Au4Pd2Ba(1 0 0) (I4/mmm), 10.5 Å thin film by DFT (r2SCAN) => DOS within ~0.2 eV of EF 0.334 states/eV per atom
Ni3Ti-type Pd3Ti by MN12-L => DOS within ~0.4 eV of EF 0.449 states/eV per atom